crystal & space group & system & method & remark & result \\
\hline
MnS2 & - & sheet & PBE & not the ground state & magnetization M 0.99 μ_B/atom \\
CdGa$_{2}$PbO$_{6}$ & R$\bar{3}$, No. 148 & pressure: 3 GPa & r2SCAN & - & electron band mass 0.26 mₑ \\
Zr$_{2}$HF & P$\bar{4}$m2, No. 115 & - & PBEsol & - & average DOS within approximately ±0.2 eV of the Fermi level 0.470 states/eV per atom; average Fermi velocity 3.480 10⁵ m/s \\
Ba$_{2}$LiSbO$_{4}$ & P4/mmm, No. 123 & - & LDA & doubtful: it includes the strain energy of another functional's geometry & formation energy per atom -2.25 eV per atom \\
Cd$_{3}$ZnSe$_{4}$ & P$\bar{4}$3m, No. 215 & - & PBEsol & - & bulk modulus 55 GPa \\
Sn$_{2}$OF$_{5}$ & C2/m, No. 12 & - & HSE06 & - & calculated minimum direct band gap 3.623 eV \\
Ga$_{3}$Al$_{3}$P$_{5}$As & P3m1, No. 156 & - & PBEsol & - & V/N 20.7 A^3/atom \\
GeTi3O8 & R3m & +3.6% biaxial strain in the (0001) plane & LDA & - & V/N 23.3 A^3/atom \\